compound  space group  functional  calculated electronic band gap [eV]  measured
chalcopyrite ZnSiP2  I-42d  HSE06 hybrid DFT  1.98  band gap = 2.1 eV (chalcopyrite)